Co2Ag3Cu3 (Amm2, #38) | DFT (LDA) | magnetization M: 0.35 Bohr magnetons per atom
Ba2FePtO6 (Fm-3m, #225) | hybrid DFT (HSE06) | magnetization M: 0.60 Bohr magnetons per atom